Calculated properties

Within DFT-PBEsol, Y4Ir7Pb6 in Im-3m (+1% [001] uniaxial strain) is found to have a DOS within ~0.4 eV of EF of 0.412 states/eV per atom, an energy relative to the unstrained structure of 1.207 meV atom⁻¹ and an axial stress under uniaxial loading (tensile positive) of 1.897 GPa. Within DFT-PBEsol, Ti3MoCo2 in P-3m1 (at the lattice parameters of Ti3MoRh2) is found to have a DOS within ~0.4 eV of EF of 0.767 states/eV per atom and a spin polarisation of the electronic states near the Fermi level of 8.77 %.